DFT results

HSE run on NaIr3B (space group P6/mmm) finished: calculated band gap = 0.0 eV
HSE run on LiAl2NbO6 (space group R3) finished: calculated band gap = 5.1 eV
DSH run on 15R-ZnS (space group R3m), -1.5% uniaxial strain along [1-100] finished: calculated band gap = 4.0 eV; vs measured: unstrained ZnS (phase not stated): band gap 3.68 eV (bulk, approximate value)
HSE run on BaSnSSe (space group Pmm2), constrained to the SrSnSSe lattice finished: calculated band gap = 0.4 eV
rSCAN run on ZrWNb2 (space group Fm-3m) finished: calculated band gap = 0.0 eV
revTPSS run on Ga5AlAs4Bi2 (space group P3m1), constrained to the Ga5AlAs4Sb2 lattice finished: calculated band gap = 0.0 eV
HSE run on CsLiI2 (space group P4/nmm), +3% uniaxial strain along [001], other dimensions held finished: calculated band gap = 4.5 eV
mTASK run on Ca2LaTaO6 (space group R-3), (0001) biaxial strain, ε = +0.8% finished: calculated band gap = 5.5 eV